Computed values

| Compound | Symmetry | System | Method | Remark | Bulk modulus [GPa] | expt. |
|---|---|---|---|---|---|---|
| AgF6GaRb | C2, No. 5 | - | PET-MAD-S 1.6 (machine-learned potential) | - | 31 | - |
| Cd4S2SeTe | P-4m2, No. 115 | - | Stillinger-Weber (force field) | - | 53 | - |
| CNbTa | Cm, No. 8 | - | GGA-PBEsol | - | 271 | - |
| CsKS | F-43m | - | GGA-PBEsol | - | 18 | - |
| Ge3Si2C | I-4m2 | - | GFN1-xTB (tight binding) | - | 95 | - |
| Pd5TeY | P4/mmm, No. 123 | - | GGA-PBEsol | - | 139 | - |
| Ba2N4TiZr | P4mm, No. 99 | - | MACE-MPA-0 (machine-learned potential) | - | 98 | - |
| antiperovskite Cu3NZn | - | - | SevenNet-0 (machine-learned potential) | - | 128 | - |
| Al2AsGa2P2Sb | Pmm2, No. 25 | - | GGA-PBEsol | - | 72 | - |
| Al5CoTa2 | Cmmm, No. 65 | - | GGA-PBEsol | not the ground state | 144 | - |
| Br2ClHK4 | P2/m, No. 10 | - | GGA-PBEsol | - | 15 | - |
| CaF2 | Fm-3m | started as fluorite | PET-OMAD-S (machine-learned potential) | - | 83 | bulk modulus = 86 GPa (fluorite, equation of state) |
| As3In7P2Sb2 | R3m, No. 160 | - | PET-OMAD-S+D3(BJ) (machine-learned potential) | - | 56 | - |
| As4BeGeMgSi | I-4, No. 82 | - | HSE06 hybrid DFT | - | 71 | - |
| Nb2TaRh | P4/mmm | - | GGA-PBEsol | - | 218 | - |
| BaO8SrW2 | I-4, No. 82 | - | GGA-PBEsol | - | 66 | - |
| In7N2P5 | R3m | - | SevenNet-l3i5 (machine-learned potential) | - | 62 | - |
| As4Li6LuY | C2/m, No. 12 | - | Hartree-Fock | - | 55 | - |
| Ta2WN3 | Cm | - | PET-OMAD-S (machine-learned potential) | - | 336 | - |
| Na4ZnSb2 | R-3m | - | GGA-PBEsol | - | 18 | - |
| In6ScY | P4/mmm, No. 123 | - | GGA-PBEsol | - | 65 | - |
| K5PS | P4/mmm, No. 123 | - | SevenNet-l3i5 (machine-learned potential) | - | 17 | - |
| BiH4MoSr4 | Cmmm, No. 65 | - | HSE06 hybrid DFT | - | 32 | - |
| Al5As4P | R3m, No. 160 | - | GGA-PBEsol | - | 75 | - |